{"formula": "HCOO adsorbed on F-precovered Ir(211) with 12.8 F atoms per nm²", "case": "slab cell with a surface area of 1.09 nm²", "xc": "rev-vdW-DF2", "remark": "this method missed its lab check on clean surfaces", "E_f [H2O(g)/CH4(g)/H2(g) reference] [eV]": 1.84, "coverage-induced change in adsorption energy from the clean surface (positive if weaker) [eV]": 1.42}
{"formula": "SiH3 adsorbed on O-precovered Ru(10-15) with 8.9 O atoms per nm²", "case": "slab cell with a surface area of 1.35 nm²", "xc": "rev-vdW-DF2", "remark": "this method missed its lab check on clean surfaces; the layer rearranges into a higher form than its reference, and a lower one may exist; the search may have missed a lower arrangement of the layer", "formation energy w.r.t. SiH4(g) + H2(g) [eV]": -1.87}
{"formula": "interstitial C near the SiO2/4H-SiC interfaces on both polar faces (model 3)", "case": "4.8 Å into the amorphous SiO2 from interface 1, the Si face, (0001), of 4H-SiC against SiO2, bonded to 1 O + 1 Si at charge +2, bonded to 1 O + 2 Si at charge -2, Fermi level at the VBM of 4H-SiC, against graphite", "xc": "DFT-HSE06", "remark": "one site in one model; includes a wider rearrangement of the stack; its depth differs with its charge; not checked against measurements", "formation energy of the defect with charge q = +1 [eV]": 4.21, "formation energy of the defect with charge q = -1 [eV]": 7.53}